Calculated properties

rev-vdW-DF2//r2SCAN+rVV10 gives the reaction HfCp(NMe2)3 → C11H22HfN3* + H* (by C-H scission; HfCp(NMe2)3 = (cyclopentadienyl)tris(dimethylamido)hafnium) at a full inhibitor layer of hexafluoroacetylacetone (enol) (bound by Hhfac → C5HO2F6* + ½ H2; 2.5 per nm²) on clean Ru(0001) (supercell area of 1.57 nm²) (remark: not checked against measurements; an unconfirmed saddle; the inhibitors move aside, over an unknown barrier) a transition-state energy (relative to the separated reactants) of 0.10 eV, an activation barrier (from the adsorbed state) of 0.80 eV and a shift of the transition-state energy by the inhibitor (inhibited less uninhibited surface, each at its best site) of 2.43 eV.
rev-vdW-DF2//r2SCAN+rVV10 predicts that the reaction N-H* + Ir(acac)3 → N-Ir(acac)2* + Hacac (first ligand exchange) on β-Si3N4(0001), surface coverage 6.0 NH2 nm⁻² and 6.0 NH nm⁻² (surface supercell of 1.50 nm²) (remark: r2SCAN+rVV10 missed its lab check on barriers; a structure isn't fully relaxed) has a transition-state energy (relative to the separated reactants) of 1.05 eV.
rev-vdW-DF2//r2SCAN+rVV10 gives the reaction [C4H10O3P]* + Mo(PhEt)2 → [C4H10O3P]Mo(PhEt)* + PhEt (Mo(PhEt)2 = bis(ethylbenzene)molybdenum) at a full inhibitor layer of butylphosphonic acid (bound by BuPO3H2 → PC4H10O3* + ½ H2; 5.4 per nm²), less one molecule per cell, on clean W(110) (supercell area of 1.48 nm²) (remark: not checked against measurements; from a constrained structure, not a true saddle; the reference layer relaxed to a lower form) a transition-state energy (relative to the separated reactants) of 3.11 eV and an activation barrier (from the adsorbed state) of 3.63 eV.
r2SCAN+rVV10 gives the reaction Mo(CO)6 → Mo(CO)5* + CO at a full inhibitor layer of (dimethylamino)trimethylsilane (bound by SiMe3(NMe2) + H* → SiC3H9* + C2H7N; 2.8 per nm²) on non-crystalline SiO2 with 4.1 surface OH groups per square nanometer (supercell area of 1.45 nm²) (remark: not checked against measurements; one patch of a glass that a learned potential made; the slab has a lower form) a transition-state energy (relative to the separated reactants) of 1.58 eV, an activation barrier (from the adsorbed state) of 2.13 eV, a shift of the transition-state energy by the inhibitor (inhibited less uninhibited surface, each at its best site) of 1.21 eV, a reaction energy (from the separated reactants to the adsorbed products) of 1.04 eV and a reaction energy (from the separated reactants to the separated products) of 1.04 eV.
rev-vdW-DF2//r2SCAN+rVV10 gives the reaction Mo(CO)6 → Mo(CO)5* + CO at a full inhibitor layer of acetylacetone (enol) (bound by Hacac + OH* → C5H7O2* + H2O; 3.6 per nm²) on non-crystalline Al2O3 with 7.2 surface OH groups per square nanometer (supercell area of 1.11 nm²) (remark: not checked against measurements; a surface atom is drawn up, over an unknown barrier; an unconfirmed saddle; one patch of a glass that a learned potential made; the slab has a lower form) a transition-state energy (relative to the separated reactants) of 1.59 eV and an activation barrier (from the adsorbed state) of 1.96 eV.
ωB97M-V//r2SCAN+rVV10 predicts that the reaction O-H* + Hf(MeCp)2Me(OMe) → O-Hf(MeCp)2(OMe)* + CH4 (Hf(MeCp)2Me(OMe) = methoxo(methyl)bis(methylcyclopentadienyl)hafnium) on hydroxylated monoclinic ZrO2(-111), with 4.5 bridging OH per nm² (1.33 nm² cell) (remark: r2SCAN+rVV10 missed its lab check on barriers; other bonds change too) has a transition-state energy (relative to the separated reactants) of -0.98 eV.
HSE06-D3(BJ)//r2SCAN+rVV10 predicts that the reaction [C6H5S]* + Hf(NMe2)4 → NMe2* + [C6H5S]Hf(NMe2)3 (Hf(NMe2)4 = tetrakis(dimethylamido)hafnium) at a full inhibitor layer of benzenethiol (bound by PhSH + OH* → C6H5S* + H2O; 4.2 per nm²), less one molecule per cell, on amorphous HfO2 with 6.7 OH per nm² (1.19 nm² cell) (remark: not checked against measurements; from a constrained structure, not a true saddle; one patch of a glass that a learned potential made; the true top may be higher) has a transition-state energy (relative to the separated reactants) of -0.67 eV and an activation barrier (from the adsorbed state) of 0.30 eV.
RPBE//r2SCAN+rVV10 predicts that the reaction PH3(g) → PH2* + H* (dissociative adsorption; PH2 goes to the Ga atom and H to the Ge atom) at the two atoms of one dimer (bare Ge and bare Ga) on clean Ge(001)-(2×1) (surface supercell of 2.56 nm²) (remark: r2SCAN+rVV10 missed its lab check on barriers) has a transition-state energy (relative to the separated reactants) of 0.70 eV and a reverse barrier of 1.23 eV.